Simulation summary

r²SCAN predicts that ScZn8 in I4/mmm (remark: elastically unstable) has a mass density of 6.96 g/cm³. r²SCAN predicts that Mg10Zn3In3 in P-62m has a mass density of 3.81 g/cm³. Experimentally, EuSi2 (phase not stated) has a density of 5.46 g/cm³ (298 K, tetragonal crystals). r²SCAN gives EuSi2 in #191 a mass density of 5.66 g/cm³. r2SCAN+U gives MnAg2TeO6 in #146 a mass density of 6.44 g/cm³. r²SCAN gives AuTi2HfN in #123 a mass density of 10.8 g/cm³. r²SCAN predicts that PtPd3Sr2Sb4 in #115 has a mass density of 8.33 g/cm³. r²SCAN predicts that CaCu8P4 in I4/m (remark: elastically unstable) has a mass density of 5.90 g/cm³. r²SCAN gives CuHo2SrO5 in #62 a mass density of 7.94 g/cm³. r2SCAN+rVV10 predicts that BiBaBSe4 in #12 has a mass density of 5.70 g/cm³. r2SCAN+U predicts that Cu2MnTeO6 in R3 has a mass density of 6.15 g/cm³. r2SCAN+rVV10 gives AuYBaTe2S in #63 a mass density of 6.87 g/cm³. r²SCAN predicts that AgGa4 in Imma has a mass density of 7.27 g/cm³.